Computed values

Compound	Symmetry	Case	Theory	Remark	Result
tetragonal Ru2RhAl3	P4/mmm	neutral aluminum vacancy (next to 4 Rh and 4 Ru), 24-atom host supercell, chemical potentials taken from the elemental phases	r2SCAN+SOC	-	defect formation energy 4.5 eV
orthorhombic Hf2Zn3Ga	Pmm2	neutral zinc vacancy (next to 1 Ga and 2 Zn), 36-atom host supercell, chemical potentials taken from the elemental phases	PBEsol	-	defect formation energy 1.9 eV
(110)-oriented monoclinic Ga2Si2O7 surface	C2/m	t_film = 9.7 Å	HSE06	-	electron affinity 4.1 eV
orthorhombic InMnTiS3	Cmcm	neutral indium vacancy, 36-atom host supercell, chemical potentials taken from the elemental phases	r2SCAN	not the ground state; doubtful: it includes the strain energy of another functional's geometry	defect formation energy 0.0 eV
hexagonal CaPd4Al6	P-6m2	neutral interstitial aluminum, 33 atoms/cell	HSE06	-	mean density of states in a window of roughly ±0.4 eV centred on EF 0.265 states/eV per atom
tetragonal BaAu3Ge	P4/nmm	-	SOGGA	-	mean density of states in a window of roughly ±0.4 eV centred on EF 0.377 states/eV per atom
tetragonal AgCu4	P4/nmm	-	HSE06	-	mean density of states in a window of roughly ±0.2 eV centred on EF 0.229 states/eV per atom
tetragonal HfCoGe	P4/nmm	-	LDA	-	mean density of states in a window of roughly ±0.4 eV centred on EF 0.746 states/eV per atom